{"compound": "Re", "space_group": "P63/mmc", "system": "Re migration by the vacancy mechanism, self-diffusion", "method": "RPBE on r2SCAN geometries", "remark": "not checked against measurements", "barrier to long-range 3D migration [eV]": 1.61}
{"compound": "diffusion of the Al self-interstitial in bulk CsCl-type NiAl", "method": "PBEsol", "remark": "not checked against measurements; the defect's lowest form includes an antisite, and might come apart", "migration energy [eV]": 0.33}
{"compound": "Al2Lu", "space_group": "Fd-3m", "system": "interstitial Al", "method": "PBEsol", "remark": "the same calculation in r2SCAN missed its lab check on diffusion in compounds", "migration barrier [eV]": 0.18, "Q (formation plus migration), stoichiometric crystal at 300 °C [eV]": 4.00}
{"compound": "Ru2Si", "space_group": "Pnma", "system": "Si vacancy", "method": "r²SCAN", "remark": "this method missed its lab check on diffusion in compounds; its lowest form is Ru vacancy plus Ru on Si's site", "a-axis diffusion barrier [eV]": 2.87, "diffusion activation energy Q along the a axis, defect formation plus migration, stoichiometric composition at 300 °C [eV]": 5.11, "saddle-point energy relative to the unreconstructed defect, along a [eV]": 2.30, "migration energy Em (∥ b) [eV]": 2.05, "Qb (formation plus migration), stoichiometric composition at 300 °C [eV]": 4.29, "migration barrier along the b axis relative to the lowest metastable state on the path [eV]": 1.67}
{"compound": "4H-CSi", "system": "interstitial Au diffusion, path: the lowest for long-range travel within one plane, charge +1", "method": "r²SCAN", "remark": "not checked against measurements", "migration barrier [eV]": 1.00}
{"compound": "rutile GeO₂", "space_group": "P4₂/mnm, tetragonal", "system": "interstitial Cu diffusion, path: the lowest for long-range travel along one line, charge +2", "method": "PBEsol", "remark": "not checked against measurements", "migration barrier [eV]": 0.36, "pressure derivative of the migration barrier, dE_m/dP [Å3]": 0.3}
{"compound": "Rh", "system": "Rh-vacancy-assisted migration of Rh-site Ru, path: the lowest for long-range travel", "method": "PBEsol", "migration barrier [eV]": 2.36}
{"compound": "AlRu", "space_group": "Pm3̄m, cubic", "system": "vacancy-assisted Ag migration, occupying the Ru lattice site, associated with a missing Ru atom", "method": "r²SCAN", "remark": "not checked against measurements; an upper bound; activation energies built on it missed their lab check", "barrier to long-range 3D migration [eV]": 2.35, "peak energy of the highest impurity–vacancy exchange step, measured from the most strongly bound impurity–vacancy pair [eV]": 1.66}
{"compound": "diffusion of the interstitial N in bulk L12 Al3Sc", "method": "r²SCAN", "remark": "not checked against measurements", "migration energy [eV]": 1.06}
{"compound": "TiSi2", "space_group": "Fddd", "system": "Rh migration by the interstitial mechanism, axes a < b < c", "method": "r²SCAN", "remark": "not checked against measurements", "barrier to long-range 3D migration [eV]": 1.05, "E_sol of Rh at the highest saddle point (μ_Rh = E_bulk) [eV]": 2.47}
{"compound": "Rh₂Si", "space_group": "Pnma, orthorhombic", "system": "Si vacancy", "method": "PBEsol", "remark": "the same calculation in r2SCAN missed its lab check on diffusion in compounds; a lower path may exist", "migration energy Em (∥ b) [eV]": 2.89, "Qb (formation plus migration), stoichiometric composition at 300 °C [eV]": 4.61, "migration energy along the c axis [eV]": 3.21, "activation enthalpy for diffusion parallel to c, ΔHf + ΔHm, at stoichiometry and 300 °C [eV]": 4.93}
{"compound": "diamond (C)", "system": "interstitial Ge diffusion, path: the lowest for long-range travel, charge +2", "method": "HSE06", "migration barrier [eV]": 5.03}
{"compound": "NTi₂", "space_group": "P4₂/mnm, tetragonal", "system": "interstitial Pt diffusion", "method": "PBEsol on r2SCAN geometries", "remark": "not checked against measurements", "diffusion barrier along [001] [eV]": 0.58, "barrier to long-range 3D migration [eV]": 2.23, "E_sol of Pt at the highest saddle point (μ_Pt = E_bulk) [eV]": 4.29}
{"compound": "Mo₂N", "space_group": "I4₁/amd, tetragonal", "system": "vacancy-assisted Cu migration, occupying the Mo lattice site, associated with a missing Mo atom", "method": "r²SCAN", "remark": "not checked against measurements; the host's order may not be its lowest; the perfect host can distort, which makes this less sure; activation energies built on it missed their lab check", "barrier to long-range 3D migration [eV]": 2.74, "peak energy of the highest impurity–vacancy exchange step, measured from the most strongly bound impurity–vacancy pair [eV]": 0.10}
{"compound": "MgO", "space_group": "Fm-3m", "system": "F migration by the interstitial mechanism, path: the lowest for long-range travel, charge +1", "method": "r²SCAN", "remark": "not checked against measurements", "migration barrier [eV]": 2.26, "pressure derivative of the migration barrier, dE_m/dP [Å3]": 0.5, "minimum ∂Em/∂ε_biax over orientations, (001) plane, tensile strain positive [meV/%]": -134, "highest slope of migration energy vs. tensile biaxial strain in the (001) plane among hop orientations [meV/%]": 56, "smallest signed change in migration barrier per unit tensile strain over all orientations, uniaxial stress along [110] [meV/%]": -106, "upper limit over orientations of the slope of hopping barrier versus tensile strain, uniaxial loading along [110] [meV/%]": 26}
{"compound": "Ti2AlC", "space_group": "P63/mmc", "system": "Al migration by the vacancy mechanism, self-diffusion", "method": "r²SCAN", "remark": "not checked against measurements; activation energies built on it missed their lab check", "migration barrier within the (001) plane [eV]": 0.87}